Computed values

When Ga_Al^× in rhombohedral Ga3AlP2As2 (R3m, #160) (32-atom supercell, referenced to the pure elements) is calculated with WC (remark: doubtful: it includes the strain energy of another functional's geometry), the formation energy is 0.30 eV. We ran PET-OMat-S (machine-learned potential) on N_Si^× in hexagonal ordered Ge1.5Si1.5N4 (P-6, #174) (28-atom supercell, referenced to the pure elements) and found that its formation energy is 9.65 eV. When Va_S^× in tetragonal ordered MgS0.5Se0.5 (I-4m2, #119) (32-atom supercell, referenced to the pure elements) is calculated with MACE-MPA-0 (machine-learned potential), the formation energy is 4.61 eV. When Va_S^× in a sheet of niobium disulphide (NbS2) (36-atom supercell, Nb-rich conditions) is calculated with PBE, the formation energy is -0.39 eV. We ran PBEsol on Sc_i^× in rhombohedral scandium(III) oxide (Sc2O3) (R-3c, #167) (40-atom supercell, O-rich conditions) and found that its formation energy is 11.12 eV. We ran PBE on Ni_i^× in orthorhombic RuNi3Si8 (Cmmm, #65) (24-atom supercell, referenced to the pure elements) and found that its formation energy is 0.09 eV. When a neutral W vacancy in δ-WN (P-6m2) (36-atom cell, W-rich) is calculated with SCAN (remark: doubtful: it includes the strain energy of another functional's geometry), the formation energy is -3.17 eV. When B_i^× in B2 ruthenium monoaluminide (32-atom supercell, Al-rich conditions) is calculated with PET-OMAD-S (machine-learned potential), the formation energy is 0.90 eV. When Va_Ni^× (site 1 of 2) in orthorhombic CoNi3Si8 (Cmmm, #65) (24-atom supercell, referenced to the pure elements) is calculated with PBE, the formation energy is 2.43 eV. When Va_Pt^× (site 2 of 3) in monoclinic CoPt3Si4 (Pm, #6) (32-atom supercell, referenced to the pure elements) is calculated with SevenNet-0 (machine-learned potential), the formation energy is 1.74 eV. When a neutral Si-on-Mo antisite in WMoSi4 (Cmmm) (48-atom cell, from the pure elements) is calculated with PBEsol (remark: doubtful: it includes the strain energy of another functional's geometry), the formation energy is 5.61 eV. We ran PBEsol on Va_Hf^× (site 2 of 2) in monoclinic ordered Hf0.75Zr0.25O2 (P2/m, #10) (24-atom supercell, referenced to the pure elements) and found that its formation energy is 17.71 eV.